First-principles data

Within r²SCAN, intermetallic Ti2NbGa3 (Cmmm, No. 65) is found to have an elastic modulus c11 of 190 GPa, an elastic modulus c12 of 117 GPa, an elastic modulus c13 of 106 GPa, an elastic modulus c22 of 192 GPa, an elastic modulus c23 of 105 GPa and an elastic modulus c33 of 208 GPa.
Within r²SCAN+U, RbMnZrF7 (Cmcm) is found to have an elastic modulus c11 of 153 GPa, an elastic modulus c12 of 43.1 GPa, an elastic modulus c13 of 32.1 GPa, an elastic modulus c22 of 92.1 GPa, an elastic modulus c23 of 32.7 GPa and an elastic modulus c33 of 158 GPa.
aluminum vanadium selenide (AlV4Se8) (F-43m, No. 216) was studied in r²SCAN, where its elastic modulus c11 equals 113 GPa, its elastic modulus c12 equals 45.4 GPa and its elastic modulus c44 equals 46.9 GPa.
Within r²SCAN, intermetallic YCoSn2 (Cmcm, No. 63) is found to have an elastic modulus c11 of 159 GPa, an elastic modulus c12 of 43.9 GPa, an elastic modulus c13 of 93.4 GPa, an elastic modulus c22 of 134 GPa, an elastic modulus c23 of 45.7 GPa and an elastic modulus c33 of 133 GPa.
Within r²SCAN, Y2CuS2O14Te2 (P-1, No. 2) is found to have an elastic modulus c24 of -0.6 GPa, an elastic modulus c25 of -5.7 GPa, an elastic modulus c26 of -1.8 GPa, an elastic modulus c34 of -0.6 GPa, an elastic modulus c35 of -3.9 GPa and an elastic modulus c36 of 12.3 GPa.
Ni3Rh3Ga2 (Pmmm) was studied in r²SCAN, where its elastic modulus c44 equals 126 GPa, its elastic modulus c55 equals 136 GPa and its elastic modulus c66 equals 23.5 GPa.
calcium silicide (Ca5Si4) (C2/m, No. 12) was studied in r²SCAN, where its elastic modulus c11 equals 69.7 GPa, its elastic modulus c12 equals 36.1 GPa, its elastic modulus c13 equals 31.8 GPa, its elastic modulus c22 equals 103 GPa, its elastic modulus c23 equals 25.1 GPa and its elastic modulus c33 equals 90.5 GPa.
magnesium antimonide (MgSb) (Pbca, No. 61) was studied in r²SCAN+rVV10, where its elastic modulus c11 equals 95.6 GPa, its elastic modulus c12 equals 27.1 GPa, its elastic modulus c13 equals 19.5 GPa, its elastic modulus c22 equals 65.3 GPa, its elastic modulus c23 equals 34.6 GPa and its elastic modulus c33 equals 88.3 GPa.
Within r²SCAN, intermetallic Ba3Au2Ga4 (C2/m, No. 12) is found to have an elastic modulus c11 of 65.1 GPa, an elastic modulus c12 of 32.7 GPa, an elastic modulus c13 of 36.1 GPa, an elastic modulus c22 of 80.1 GPa, an elastic modulus c23 of 33.8 GPa and an elastic modulus c33 of 66.1 GPa.
Within r²SCAN, sodium yttrium oxide (NaYO2) (C2/c, No. 15) is found to have an elastic modulus c46 of -9.7 GPa.
Ba6SrZrB6O18 (R-3, No. 148) was studied in r²SCAN, where its elastic modulus c11 equals 104 GPa, its elastic modulus c12 equals 37.7 GPa, its elastic modulus c13 equals 53.1 GPa, its elastic modulus c33 equals 146 GPa, its elastic modulus c44 equals 36.3 GPa and its elastic modulus c14 equals -2.1 GPa.
intermetallic Zr2Ru3In (P4/mmm, No. 123) was studied in r²SCAN, where its elastic modulus c11 equals 336 GPa, its elastic modulus c12 equals 120 GPa, its elastic modulus c13 equals 116 GPa, its elastic modulus c33 equals 318 GPa, its elastic modulus c44 equals 71.9 GPa and its elastic modulus c66 equals 90.6 GPa.